Calculated properties

- Sb₂Te₃, PKA on the Te sublattice, tetradymite structure, 6-fold coordinated by Sb, 140-atom supercell at 0 K, r2SCAN+rVV10 lattice constants, recoil ~3° from [112̄0] and 45° from a bond direction, impact parameter 0.2 Å with the Te atom 4.3 Å ahead: r²SCAN molecular dynamics farthest excursion of the struck atom (after a recoil of 22.6 eV) 4.54 Å, farthest excursion of the struck atom (after a recoil of 24.8 eV) 4.85 Å
- MgO in Fm-3m, recoiling Mg atom, bonded to 6 O, 184-atom cell at 0 K, kicked along [-1 0.09 0.76], 37° from pointing at a bonded neighbour, on a line that passes 0.5 Å from the Mg atom 2.9 Å ahead: r²SCAN molecular dynamics farthest excursion of the struck atom (after a recoil of 42.8 eV) 2.88 Å, farthest excursion of the struck atom (after a recoil of 51.4 eV) 3.04 Å, farthest excursion of the struck atom (after a recoil of 61.6 eV) 3.27 Å, farthest excursion of the struck atom (after a recoil of 67.5 eV) 3.33 Å, farthest excursion of the struck atom (after a recoil of 74 eV) 3.31 Å
- GaP in F4̄3m, PKA on the Ga sublattice, [-1 0.15 0.55] recoil in a 144-atom cell at 0 K, 4-fold P coordination, launched 46° from the vector to a bonded neighbour, initial line of flight passing 1.1 Å from the P atom 4.4 Å ahead: r²SCAN molecular dynamics farthest excursion of the struck atom (after a recoil of 6.91 eV) 2.10 Å, farthest excursion of the struck atom (after a recoil of 8.29 eV) 2.34 Å, farthest excursion of the struck atom (after a recoil of 9.95 eV) 2.57 Å, farthest excursion of the struck atom (after a recoil of 11.9 eV) 2.79 Å, farthest excursion of the struck atom (after a recoil of 14.3 eV) 3.11 Å, farthest excursion of the struck atom (after a recoil of 17.2 eV) 3.56 Å
- ordered In₀.₅Ga₀.₅As, PKA on the Ga sublattice, CuAu-type ordered zincblende, As_4 first-neighbour shell, 144 atoms, T = 0 K, direction [0.33 -1 -0.5] at 25° to the closest bond, passing 1.0 Å from the As atom 2.3 Å ahead: r²SCAN molecular dynamics farthest excursion of the struck atom (after a recoil of 6.91 eV) 1.54 Å, farthest excursion of the struck atom (after a recoil of 8.29 eV) 2.00 Å, farthest excursion of the struck atom (after a recoil of 9.95 eV) 2.46 Å, farthest excursion of the struck atom (after a recoil of 10.9 eV) 2.65 Å, farthest excursion of the struck atom (after a recoil of 11.9 eV) 2.80 Å, farthest excursion of the struck atom (after a recoil of 14.3 eV) 3.04 Å
- GaN in P63mc, recoiling N atom, wurtzite structure, bonded to 4 Ga, 192-atom cell at 0 K, kicked along [-0.79 -0.21 1 -0.34], 40° from pointing at a bonded neighbour, on a line that passes 1.2 Å from the Ga atom 1.5 Å ahead: r²SCAN molecular dynamics farthest excursion of the struck atom (after a recoil of 11.9 eV) 1.80 Å, farthest excursion of the struck atom (after a recoil of 14.3 eV) 2.28 Å, farthest excursion of the struck atom (after a recoil of 17.2 eV) 3.48 Å, farthest excursion of the struck atom (after a recoil of 20.6 eV) 3.62 Å, farthest excursion of the struck atom (after a recoil of 24.8 eV) 3.77 Å, farthest excursion of the struck atom (after a recoil of 29.7 eV) 4.29 Å
- HfO₂, PKA on the O sublattice, baddeleyite-type monoclinic phase with a < b < c and β = 99°, 192-atom cell, T = 0 K, primary knock-on atom bonded to 3 Hf, launched ~3° off [001] and 69° from head-on with a bonded neighbour, aimed to miss the O atom 2.6 Å ahead by 1.0 Å: r²SCAN molecular dynamics (remark: may be off, as a trajectory didn't conserve energy well) farthest excursion of the struck atom (after a recoil of 24.8 eV) 4.80 Å
- WSe2, recoiling W atom, 2H polytype, bonded to 6 Se, 150-atom cell at 0 K, at r2SCAN+rVV10's lattice, kicked along [-0.32 1 -0.68 -0.47], 16° from pointing at a bonded neighbour, on a line that passes 0.7 Å from the Se atom 2.4 Å ahead: r²SCAN molecular dynamics farthest excursion of the struck atom (after a recoil of 27.1 eV) 3.99 Å, farthest excursion of the struck atom (after a recoil of 29.7 eV) 4.15 Å, farthest excursion of the struck atom (after a recoil of 35.7 eV) 4.27 Å, farthest excursion of the struck atom (after a recoil of 39.1 eV) 4.78 Å, farthest excursion of the struck atom (after a recoil of 42.8 eV) 4.80 Å